Computed values

- (100)-oriented SrO3 surface [Aea2, No. 41], 11.7 Å thin film: LDA valence band maximum below the vacuum level 4.28 eV
- (001)-oriented high-temperature BaSiO3 surface, 6.2 Å thin film: PBEsol valence band maximum below the vacuum level 5.06 eV
- HfZrS2Se2, sheet: r²SCAN+D3(BJ)-ATM valence band maximum below the vacuum level 6.22 eV
- (001)-oriented AuCuSeS3 surface [P21/m, No. 11], 7.6 Å thin film: r²SCAN+rVV10 valence band maximum below the vacuum level 5.16 eV
- RhTeBr [C2/m, No. 12], sheet, thickness of 2 layers: r²SCAN+D3(BJ) valence band maximum below the vacuum level 5.44 eV
- LuAlO3 [Pnma], (001) surface, 10.2 Å film: PBEsol valence band maximum below the vacuum level 6.18 eV
- SrInAlTe4, (100) film, ~12 Å thick, indexed on the ordered crystal's axes: v2-sregTM valence band maximum below the vacuum level 5.63 eV
- (100)-oriented Pb2Sn2S3Te surface [P-1, No. 2], 20.7 Å thin film: PBEsol (remark: doubtful: the cells may differ in a second way, such as a distortion that only some of them made, so their differences needn't come from the stated change) valence band maximum below the vacuum level 4.61 eV